Calculated properties

When hexagonal Al3Ge2La3Ni [P-62m] is calculated with MACE-MPA-0 (machine-learned potential), the ΔH_f is -0.7 eV per atom.